Simulation summary

Heusler TiMnCo2 in Fm-3m; r2SCAN; calculated density 7.33 g/cm3; formation energy with respect to competing phases -27 meV atom⁻¹; cohesive energy (E_coh) 4.72 eV/atom; electronic DOS g(EF) 0.36 per eV per atom
cesium tellurite in P-3, No. 147; r²SCANh; formation energy per atom -1.60 eV/atom
sodium gallium hydride in Cmcm, No. 63; PBE; B0 13 GPa
YMnFeO4 in P2/m; r2SCAN; net magnetic moment μ 0.00 μ_B/atom